According to r2SCAN shifted to the HSE06 gap, Ca2VN3 (C2/c) has an E_onset (direct absorption, α = 1/μm) of 2.83 eV, a computed E_onset − Eg of 0.08 eV, an E_onset (direct absorption, α = 10/μm) of 2.97 eV, a direct optical absorption coefficient α at λ = 589 nm of 0.00 per μm and a maximum theoretical PV efficiency for a 0.5-micrometer-thick absorber (direct absorption only) of 6.4 %.
At the r2SCAN+rVV10 shifted to the HSE06 gap level, La3YSe6 (P2_1/c) shows an E_onset (direct absorption, α = 1/μm) of 3.06 eV, a computed E_onset − Eg of 0.40 eV, an E_onset (direct absorption, α = 10/μm) of 3.32 eV, a direct optical absorption coefficient α at λ = 589 nm of 0.00 per μm and a maximum theoretical PV efficiency for a 0.5-micrometer-thick absorber (direct absorption only) of 3.6 %.
At the r2SCAN shifted to the HSE06 gap + spin-orbit coupling level, KCa2NpO6 (R3) shows an E_onset (direct absorption, α = 1/μm) of 2.98 eV, a computed E_onset − Eg of 0.03 eV, an E_onset (direct absorption, α = 10/μm) of 4.66 eV, a direct optical absorption coefficient α at λ = 589 nm of 0.00 per μm and a maximum theoretical PV efficiency for a 0.5-micrometer-thick absorber (direct absorption only) of 4.0 %.
According to r2SCAN+rVV10 shifted to the HSE06 gap, TlCaScBr6 (P-31c) has an E_onset (direct absorption, α = 1/μm) of 4.04 eV, a computed E_onset − Eg of 0.30 eV, an E_onset (direct absorption, α = 10/μm) of 4.24 eV, a direct optical absorption coefficient α at λ = 589 nm of 0.00 per μm and a maximum theoretical PV efficiency for a 0.5-micrometer-thick absorber (direct absorption only) of 0.0 %.
According to r2SCAN+rVV10 shifted to the HSE06 gap, C12H14N2O8S2 (P2_1/c) has an E_onset (direct absorption, α = 1/μm) of 4.77 eV, a computed E_onset − Eg of 0.08 eV, an E_onset (direct absorption, α = 10/μm) of 5.63 eV, a direct optical absorption coefficient α at λ = 589 nm of 0.00 per μm and a maximum theoretical PV efficiency for a 0.5-micrometer-thick absorber (direct absorption only) of 0.0 %.
According to r2SCAN shifted to the HSE06 gap, NaCu2CmF8 (I422) has an E_onset (direct absorption, α = 1/μm) of 4.64 eV, a computed E_onset − Eg of 0.06 eV, an E_onset (direct absorption, α = 10/μm) of 4.73 eV, a direct optical absorption coefficient α at λ = 589 nm of 0.00 per μm and a maximum theoretical PV efficiency for a 0.5-micrometer-thick absorber (direct absorption only) of 0.0 %.
At the r2SCAN shifted to the HSE06 gap level, NaLa3GeS7 (P6_3) shows an E_onset (direct absorption, α = 1/μm) of 3.39 eV, a computed E_onset − Eg of 0.45 eV, an E_onset (direct absorption, α = 10/μm) of 3.59 eV, a direct optical absorption coefficient α at λ = 589 nm of 0.00 per μm and a maximum theoretical PV efficiency for a 0.5-micrometer-thick absorber (direct absorption only) of 2.0 %.
According to r2SCAN shifted to the HSE06 gap, Al2O3 (Pm) has an E_onset (direct absorption, α = 1/μm) of 6.74 eV, a computed E_onset − Eg of 0.47 eV, an E_onset (direct absorption, α = 10/μm) of 7.65 eV, a direct optical absorption coefficient α at λ = 589 nm of 0.00 per μm and a maximum theoretical PV efficiency for a 0.5-micrometer-thick absorber (direct absorption only) of 0.0 %.
At the r2SCAN+rVV10 shifted to the HSE06 gap level, SbF3 (Imm2) shows an E_onset (direct absorption, α = 1/μm) of 6.74 eV, a computed E_onset − Eg of 0.11 eV, an E_onset (direct absorption, α = 10/μm) of 6.94 eV, a direct optical absorption coefficient α at λ = 589 nm of 0.00 per μm and a maximum theoretical PV efficiency for a 0.5-micrometer-thick absorber (direct absorption only) of 0.0 %.
According to r2SCAN shifted to the HSE06 gap, fresnoite (Ba2TiSi2O8) has an E_onset (direct absorption, α = 1/μm) of 5.92 eV, a computed E_onset − Eg of 0.08 eV, an E_onset (direct absorption, α = 10/μm) of 6.06 eV, a direct optical absorption coefficient α at λ = 589 nm of 0.00 per μm and a maximum theoretical PV efficiency for a 0.5-micrometer-thick absorber (direct absorption only) of 0.0 %.
According to r2SCAN shifted to the HSE06 gap + spin-orbit coupling, CaBiF5 (P2_1/c) has an E_onset (direct absorption, α = 1/μm) of 5.94 eV, a computed E_onset − Eg of 0.48 eV, an E_onset (direct absorption, α = 10/μm) of 6.16 eV, a direct optical absorption coefficient α at λ = 589 nm of 0.00 per μm and a maximum theoretical PV efficiency for a 0.5-micrometer-thick absorber (direct absorption only) of 0.0 %.
According to r2SCAN shifted to the HSE06 gap, Cs2K3TlF6 (C2/m) has an E_onset (direct absorption, α = 1/μm) of 5.39 eV, a computed E_onset − Eg of 0.02 eV, an E_onset (direct absorption, α = 10/μm) of 5.39 eV, a direct optical absorption coefficient α at λ = 589 nm of 0.00 per μm and a maximum theoretical PV efficiency for a 0.5-micrometer-thick absorber (direct absorption only) of 0.0 %.
According to r2SCAN+rVV10 shifted to the HSE06 gap, C12H14CuN4O4 (P2_1) has an E_onset (direct absorption, α = 1/μm) of 4.00 eV, a computed E_onset − Eg of 0.08 eV, an E_onset (direct absorption, α = 10/μm) of 5.26 eV, a direct optical absorption coefficient α at λ = 589 nm of 0.00 per μm and a maximum theoretical PV efficiency for a 0.5-micrometer-thick absorber (direct absorption only) of 0.0 %.
At the r2SCAN+U shifted to the HSE06 gap level, SrNiO3 (P6_3mc) shows an E_onset (direct absorption, α = 1/μm) of 3.50 eV, a computed E_onset − Eg of 0.44 eV, an E_onset (direct absorption, α = 10/μm) of 3.69 eV, a direct optical absorption coefficient α at λ = 589 nm of 0.00 per μm and a maximum theoretical PV efficiency for a 0.5-micrometer-thick absorber (direct absorption only) of 1.2 %.
According to r2SCAN+rVV10 shifted to the HSE06 gap, C5H8N2O (P-1) has an E_onset (direct absorption, α = 1/μm) of 6.64 eV, a computed E_onset − Eg of 0.14 eV, an E_onset (direct absorption, α = 10/μm) of 7.10 eV, a direct optical absorption coefficient α at λ = 589 nm of 0.00 per μm and a maximum theoretical PV efficiency for a 0.5-micrometer-thick absorber (direct absorption only) of 0.0 %.
At the r2SCAN shifted to the HSE06 gap level, gordonite (MgAl2(PO4)2(OH)2·8H2O) shows an E_onset (direct absorption, α = 1/μm) of 8.02 eV, a computed E_onset − Eg of 1.02 eV, an E_onset (direct absorption, α = 10/μm) of 8.77 eV, a direct optical absorption coefficient α at λ = 589 nm of 0.00 per μm and a maximum theoretical PV efficiency for a 0.5-micrometer-thick absorber (direct absorption only) of 0.0 %.
According to r2SCAN+rVV10 shifted to the HSE06 gap, C26H20N2O8 (P-1) has an E_onset (direct absorption, α = 1/μm) of 3.95 eV, a computed E_onset − Eg of 0.26 eV, an E_onset (direct absorption, α = 10/μm) of 4.11 eV, a direct optical absorption coefficient α at λ = 589 nm of 0.00 per μm and a maximum theoretical PV efficiency for a 0.5-micrometer-thick absorber (direct absorption only) of 0.1 %.
At the r2SCAN shifted to the HSE06 gap level, KBiTeO6 (P312) shows an E_onset (direct absorption, α = 1/μm) of 3.60 eV, a computed E_onset − Eg of 0.52 eV, an E_onset (direct absorption, α = 10/μm) of 3.98 eV, a direct optical absorption coefficient α at λ = 589 nm of 0.00 per μm and a maximum theoretical PV efficiency for a 0.5-micrometer-thick absorber (direct absorption only) of 1.2 %.
At the r2SCAN+rVV10 shifted to the HSE06 gap level, Cs2PuBr2Cl4 (I4/mmm) shows an E_onset (direct absorption, α = 1/μm) of 3.42 eV, a computed E_onset − Eg of 0.61 eV, an E_onset (direct absorption, α = 10/μm) of 4.34 eV, a direct optical absorption coefficient α at λ = 589 nm of 0.00 per μm and a maximum theoretical PV efficiency for a 0.5-micrometer-thick absorber (direct absorption only) of 0.4 %.
According to r2SCAN shifted to the HSE06 gap, SrBO2(OH) (P21/c) has an E_onset (direct absorption, α = 1/μm) of 6.88 eV, a computed E_onset − Eg of 0.66 eV, an E_onset (direct absorption, α = 10/μm) of 7.78 eV, a direct optical absorption coefficient α at λ = 589 nm of 0.00 per μm and a maximum theoretical PV efficiency for a 0.5-micrometer-thick absorber (direct absorption only) of 0.0 %.
According to r2SCAN shifted to the HSE06 gap, Cs2Mg(SeO4)2·6H2O Tutton's salt has an E_onset (direct absorption, α = 1/μm) of 6.96 eV, a computed E_onset − Eg of 0.78 eV, an E_onset (direct absorption, α = 10/μm) of 7.43 eV, a direct optical absorption coefficient α at λ = 589 nm of 0.00 per μm and a maximum theoretical PV efficiency for a 0.5-micrometer-thick absorber (direct absorption only) of 0.0 %.
According to r2SCAN+U shifted to the HSE06 gap, Li2CrO2 (Immm) has an E_onset (direct absorption, α = 1/μm) of 3.56 eV, a computed E_onset − Eg of 0.19 eV, an E_onset (direct absorption, α = 10/μm) of 3.66 eV, a direct optical absorption coefficient α at λ = 589 nm of 0.00 per μm and a maximum theoretical PV efficiency for a 0.5-micrometer-thick absorber (direct absorption only) of 1.1 %.
At the r2SCAN+rVV10 shifted to the HSE06 gap level, Ca(H2SO4)2(HSO4)2 (P-1) shows an E_onset (direct absorption, α = 1/μm) of 9.13 eV, a computed E_onset − Eg of 1.05 eV, an E_onset (direct absorption, α = 10/μm) of 9.71 eV, a direct optical absorption coefficient α at λ = 589 nm of 0.00 per μm and a maximum theoretical PV efficiency for a 0.5-micrometer-thick absorber (direct absorption only) of 0.0 %.
According to r2SCAN+rVV10 shifted to the HSE06 gap, C12H18N2O3S (P-1) has an E_onset (direct absorption, α = 1/μm) of 5.01 eV, a computed E_onset − Eg of 0.04 eV, an E_onset (direct absorption, α = 10/μm) of 5.06 eV, a direct optical absorption coefficient α at λ = 589 nm of 0.00 per μm and a maximum theoretical PV efficiency for a 0.5-micrometer-thick absorber (direct absorption only) of 0.0 %.
At the r2SCAN shifted to the HSE06 gap level, CaAsO2Br (P21/m) shows an E_onset (direct absorption, α = 1/μm) of 5.12 eV, a computed E_onset − Eg of 0.58 eV, an E_onset (direct absorption, α = 10/μm) of 5.25 eV, a direct optical absorption coefficient α at λ = 589 nm of 0.00 per μm and a maximum theoretical PV efficiency for a 0.5-micrometer-thick absorber (direct absorption only) of 0.0 %.
At the r2SCAN+rVV10 shifted to the HSE06 gap level, C4H12CoN2O6S2 (P2_1/c) shows an E_onset (direct absorption, α = 1/μm) of 5.06 eV, a computed E_onset − Eg of 0.20 eV, an E_onset (direct absorption, α = 10/μm) of 6.92 eV, a direct optical absorption coefficient α at λ = 589 nm of 0.00 per μm and a maximum theoretical PV efficiency for a 0.5-micrometer-thick absorber (direct absorption only) of 0.0 %.
According to r2SCAN+rVV10 shifted to the HSE06 gap, K2SmYS4 (P2/m) (remark: 4f levels left out) has an E_onset (direct absorption, α = 1/μm) of 3.76 eV, a computed E_onset − Eg of 0.57 eV, an E_onset (direct absorption, α = 10/μm) of 3.90 eV, a direct optical absorption coefficient α at λ = 589 nm of 0.00 per μm and a maximum theoretical PV efficiency for a 0.5-micrometer-thick absorber (direct absorption only) of 0.5 %.
At the r2SCAN shifted to the HSE06 gap level, BaTiTeO6 (P-31c) shows an E_onset (direct absorption, α = 1/μm) of 4.88 eV, a computed E_onset − Eg of 0.61 eV, an E_onset (direct absorption, α = 10/μm) of 5.18 eV, a direct optical absorption coefficient α at λ = 589 nm of 0.00 per μm and a maximum theoretical PV efficiency for a 0.5-micrometer-thick absorber (direct absorption only) of 0.0 %.
At the r2SCAN+rVV10 shifted to the HSE06 gap level, C18H28MnN6O2S2 (P-1) shows an E_onset (direct absorption, α = 1/μm) of 5.10 eV, a computed E_onset − Eg of 1.14 eV, an E_onset (direct absorption, α = 10/μm) of 5.15 eV, a direct optical absorption coefficient α at λ = 589 nm of 0.00 per μm and a maximum theoretical PV efficiency for a 0.5-micrometer-thick absorber (direct absorption only) of 0.0 %.
According to r2SCAN shifted to the HSE06 gap + spin-orbit coupling, Sr2LaPaO6 (P2_1/c) has an E_onset (direct absorption, α = 1/μm) of 5.88 eV, a computed E_onset − Eg of 0.81 eV, an E_onset (direct absorption, α = 10/μm) of 6.58 eV, a direct optical absorption coefficient α at λ = 589 nm of 0.00 per μm and a maximum theoretical PV efficiency for a 0.5-micrometer-thick absorber (direct absorption only) of 0.0 %.
At the r2SCAN shifted to the HSE06 gap level, RbScTi2O6 (C2/c) shows an E_onset (direct absorption, α = 1/μm) of 4.93 eV, a computed E_onset − Eg of 0.04 eV, an E_onset (direct absorption, α = 10/μm) of 5.22 eV, a direct optical absorption coefficient α at λ = 589 nm of 0.00 per μm and a maximum theoretical PV efficiency for a 0.5-micrometer-thick absorber (direct absorption only) of 0.0 %.
According to r2SCAN shifted to the HSE06 gap, Ir2(SO4)3 (R-3) has an E_onset (direct absorption, α = 1/μm) of 3.99 eV, a computed E_onset − Eg of 0.04 eV, an E_onset (direct absorption, α = 10/μm) of 4.34 eV, a direct optical absorption coefficient α at λ = 589 nm of 0.00 per μm and a maximum theoretical PV efficiency for a 0.5-micrometer-thick absorber (direct absorption only) of 0.0 %.